single HF molecule + free-standing monolayer h-BN with a 4-atom pore (an N and its three first neighbours missing) and 6 rim atoms each terminated by one H by transition-state theory on RPBE-D3(0) on r2SCAN+rVV10 geometries (remark: not checked against measurements; rough, by a factor of ten or more; no tunnelling) → log₁₀ of the per-pore translocation rate in s⁻¹ from gas at 25 °C and 1 bar 1.1, log₁₀ of the per-pore translocation rate in s⁻¹ from gas at 400 °C and 1 bar 3.2
one Se atom on free-standing monolayer 1H-WS2 with two S vacancies, one in each face and as close as they can be by transition-state theory on HSE06-D3(BJ) on r2SCAN+rVV10 geometries (remark: not checked against measurements; bonds of the sheet break open; assumes that the spin changes freely; rough, by a factor of ten or more; no tunnelling) → log₁₀(k/s⁻¹) for through-sheet barrier crossing from the landing site at 25 °C -57.6, log₁₀(k/s⁻¹) for through-sheet barrier crossing from the landing site at 400 °C -18.6
individual B atom on a defect-free, free-standing trigonal prismatic (1H) WS2 monolayer by transition-state theory on rev-vdW-DF2 on r2SCAN+rVV10 geometries (remark: not checked against measurements; bonds of the sheet break open; only between two bound sites, not for getting free; rough, by a factor of ten or more; no tunnelling) → log₁₀(k/s⁻¹) for through-sheet barrier crossing from the landing site at 25 °C 6.2, log₁₀(k/s⁻¹) for through-sheet barrier crossing from the landing site at 400 °C 10.0
one Ne atom on free-standing monolayer 1H-MoS2 with a vacancy of one Mo and all its six S neighbours by transition-state theory on r2SCAN+rVV10 (remark: not checked against measurements; the empty opening is metastable; rough, by a factor of ten or more; no tunnelling) → log₁₀ of the per-pore translocation rate in s⁻¹ from gas at 25 °C and 1 bar 0.2, log10 of the pre-exponential factor in s⁻¹ for permeation per pore from the gas at 1 bar and 25 °C 6.6, log₁₀ of the per-pore translocation rate in s⁻¹ from gas at 400 °C and 1 bar 3.9, log10 of the pre-exponential factor in s⁻¹ for permeation per pore from the gas at 1 bar and 400 °C 6.8
one Ar atom on a free-standing trigonal-prismatic (1H) MoSe2 monolayer with one upper-plane Se atom exchanged for O by transition-state theory on RPBE-D3(0) on r2SCAN+rVV10 geometries (remark: not checked against measurements; bonds of the sheet break open; new bonds form within the sheet; assumes that the spin changes freely; rough, by a factor of ten or more; no tunnelling) → log₁₀ of the per-pore translocation rate in s⁻¹ from gas at 25 °C and 1 bar -144.1, log₁₀ of the per-pore translocation rate in s⁻¹ from gas at 400 °C and 1 bar -60.5
one He atom on free-standing monolayer 1H-MoS2 with a vacancy of one Mo and three of its S neighbours (cut from the upper face) by transition-state theory on rev-vdW-DF2 on r2SCAN+rVV10 geometries (remark: not checked against measurements; the defect has reconstructed, with an atom moved to another site; rough, by a factor of ten or more; no tunnelling) → log₁₀ of the per-pore translocation rate in s⁻¹ from gas at 25 °C and 1 bar -26.5, log₁₀ of the per-pore translocation rate in s⁻¹ from gas at 400 °C and 1 bar -8.0
one P atom on a free-standing trigonal-prismatic (1H) WS2 monolayer with one missing S in each face at the closest possible spacing by transition-state theory on RPBE-D3(0) on r2SCAN+rVV10 geometries (remark: not checked against measurements; bonds of the sheet break open; only between two bound sites, not for getting free; leaving the opening costs more; rough, by a factor of ten or more; no tunnelling) → log₁₀(k/s⁻¹) for through-sheet barrier crossing from the landing site at 25 °C -29.2, log₁₀(k/s⁻¹) for through-sheet barrier crossing from the landing site at 400 °C -5.8
single Cl atom on a freestanding 1H-WSe2 monolayer with one Se vacancy in the top surface by transition-state theory on RPBE-D3(0) on r2SCAN+rVV10 geometries (remark: not checked against measurements; bonds of the sheet break open; the atom probably desorbs more easily than it passes; rough, by a factor of ten or more; no tunnelling) → base-10 log of the rate constant for penetrating the sheet in s⁻¹, from the site reached on landing from above, at 25 °C -101.0, base-10 log of the rate constant for penetrating the sheet in s⁻¹, from the site reached on landing from above, at 400 °C -37.7
one F atom on free-standing graphene with a four-atom hole (one C and its three neighbours) whose 6 rim atoms each carry one H by transition-state theory on rev-vdW-DF2 on r2SCAN+rVV10 geometries (remark: not checked against measurements; only between two bound sites, not for getting free; leaving the opening costs more; rough, by a factor of ten or more; no tunnelling) → log₁₀(k/s⁻¹) for through-sheet barrier crossing from the landing site at 25 °C 1.9, log₁₀(k/s⁻¹) for through-sheet barrier crossing from the landing site at 400 °C 8.2
one C atom on a free-standing trigonal-prismatic (1H) WSe2 monolayer with one missing Se in each face at the closest possible spacing by transition-state theory on RPBE-D3(0) on r2SCAN+rVV10 geometries (remark: not checked against measurements; bonds of the sheet break open; only between two bound sites, not for getting free; rough, by a factor of ten or more; no tunnelling) → log₁₀(k/s⁻¹) for through-sheet barrier crossing from the landing site at 25 °C 6.9, log₁₀(k/s⁻¹) for through-sheet barrier crossing from the landing site at 400 °C 10.3
one He atom on free-standing graphene with a divacancy rebuilt as three pentagons and three heptagons by transition-state theory on rev-vdW-DF2 on r2SCAN+rVV10 geometries (remark: not checked against measurements; rough, by a factor of ten or more; no tunnelling) → log₁₀ of the per-pore translocation rate in s⁻¹ from gas at 25 °C and 1 bar -76.6, log₁₀ of the per-pore translocation rate in s⁻¹ from gas at 400 °C and 1 bar -30.3